With rev-vdW-DF2, we obtain for the dissociation of adsorbed Zn(N(CH3)2) into Zn* and N(CH3)2* on Mo(110) (remark: this method puts whole depositions too far uphill) a reaction energy (each species adsorbed separately) of -0.55 eV.
Calculations on the reaction Ru(acac)3* + O* → Ru(CH3C(O)CHC(CH2)O)(acac)2* + OH* on Ru(10-11) (acac: acetylacetonate) with optB88-vdW//rev-vdW-DF2 (remark: this method puts whole depositions too far uphill; close to its periodic image, so may depend on the cell's size) yield a reaction energy (each species adsorbed separately) of -0.12 eV.